Calculated properties

Calculations on tetragonal Ba2 F8 K1 La1 in I4/mmm with DFT-r2SCAN yield a calculated band gap of 7.38 eV.
Calculations on the (10-12) facet of trigonal In1 Sn2 Te3 in P-3m1 with r2SCAN+rVV10 yield a WF of 4.41 eV.
With r2SCAN+rVV10, we obtain for RbBi2 in Fd-3m an a-axis plasma frequency of 6.54 eV, an intraband plasma frequency for b-axis polarisation of 6.54 eV, an ω_p,c of 6.54 eV and an ω_p (maximum over directions) of 6.54 eV.
With r2SCAN, of the electrons alone, at long wavelengths, we obtain for orthorhombic Cl1 Er3 O4 in Cmcm a Δn of 0.031 and a refractive index of 1.891.
With DFT-r2SCAN, we obtain for hexagonal Ba1 Mg3 Zn2 in P6/mmm a ΔE_f of -0.14 eV per atom.
Calculations on orthorhombic Bi1 Ti2 Zr1 in Cmcm with r2SCAN+rVV10, for the best-conducting or the mean polarisation (remark: above a zero of ε1 at 0.83 eV that is too damped to count) yield an E_pl of the lowest plasmon mode (best-conducting or average polarization) of 16.65 eV.
With r2SCAN+rVV10, we obtain for tetragonal Be1 Te4 Zn3 in I-42m (temperature: 300) a lattice thermal conductivity along the c axis at 300 K (BTE, r2SCAN) of 15.19 W/(m K).
With DFT-r2SCAN, we obtain for the (100) facet of monoclinic Bi5 Fe2 O12 in C2/m a WF of 4.36 eV.
Calculations on tetragonal F4 Mn3 O2 in P4_2/mnm with DFT-r2SCAN yield a shear modulus μ of 41 GPa and an elastic modulus of 108 GPa.
With Boltzmann equation in r2SCAN, we obtain for orthorhombic Na5 O4 Y1 in Pbca (temperature: 300) an average κ_L at 300 K (BTE, r2SCAN) of 2.42 W/(m K), a lowest principal lattice thermal conductivity at 300 K from the phonon Boltzmann equation with r2SCAN force constants of 2.29 W/(m K), an anisotropy factor κ_lat(max)/κ_lat(min) at T = 300 K from the BTE with the r2SCAN meta-GGA of 1.10, a mean fractional phonon linewidth ⟨Γ/ω⟩ at T = 300 K from r²SCAN of 3.6 % and a fractional contribution of intermode tunnelling to κ_ph at T = 300 K from the phonon Boltzmann equation in r2SCAN of 25.66 %.
Calculations on ilmenite sodium bismuthate in R-3 with DD-RSH-CAM with spin-orbit coupling yield a calculated band gap of 3.87 eV. As measured, NaBiO3 (R-3) has a band gap of 2.6 eV.
With r2SCAN+rVV10, we obtain for the (112) facet of orthorhombic CsBrF4 (cesium tetrafluorobromate) in Immm a surface energy per unit area of 0.23 J/m².
With DFT-r2SCAN, we obtain for Ti8GeSi7 in P-1 a shear modulus μ of 102 GPa and an elastic modulus of 250 GPa.
Calculations on the (011) surface of Y4CuTe8 in Pc with r2SCAN+rVV10 yield a surface energy per unit area of 0.64 J/m².
Calculations on trigonal As2 O6 Sr1 in P-31m (temperature: 300) with DFT-HSE06 yield a HSE06 κ_ph(300 K) along the crystallographic c axis from the Peierls–Boltzmann equation of 6.68 W/(m K).
Calculations on rhombohedral C1 N3 Nb4 in R-3m with DFT-r2SCAN yield a net magnetization of 0.00 μB/atom.
With r2SCAN+rVV10, we obtain for the (010) facet of orthorhombic Sn1 Te4 Zr1 in Cmc2_1 an ionization energy of 4.72 eV.
Calculations on tetragonal Pd7 Zr1 in P4/mmm with DFT-r2SCAN yield a Fermi velocity (RMS average) of 3.24 10⁵ m/s, an a-axis plasma frequency of 4.27 eV, an intraband plasma frequency for b-axis polarisation of 4.27 eV and an ω_p,c of 3.32 eV.
With DFT-r2SCAN, we obtain for orthorhombic B2 Mo2 Ru1 in Pnnm a cell volume per atom of 11.0 Å³/atom.
Calculations on monoclinic Mg1 Na2 O8 Si3 in P2_1 with DFT-HSE06 yield a static dielectric constant ε_0 of 7.0.
With DFT-r2SCAN, we obtain for the (0001) facet of hexagonal Co3 Ni1 in P6_3/mmc a surface energy per unit area of 2.35 J/m².
Calculations on the (110) facet of tetragonal As1 In2 Sb1 in P-4m2 with DFT-r2SCAN yield a surface energy per unit area of 0.60 J/m².
Calculations on orthorhombic Al1 Ge1 O5 Y1 in Pbam (temperature: 300) with Boltzmann equation in the hybrid HSE06 yield an average κ_L at 300 K (HSE06, BTE) of 10.09 W/(m K), a smallest eigenvalue of κ_lat (HSE06, phonon BTE, T = 300 K) of 8.38 W/(m K), a highest-to-lowest directional ratio of lattice thermal conductivity κ_l at 300 K obtained by solving the BTE with HSE06 of 1.36, an average phonon linewidth as a percentage of frequency at 300 K from a BTE calculation at the HSE06 level of 1.34 % and a relative coherence contribution to the lattice thermal conductivity at 300 K (BTE, HSE06) of 6.43 %.
With HSEsol, we obtain for monoclinic Ge2 Te3 in C2/c a ΔE_f of -0.04 eV per atom.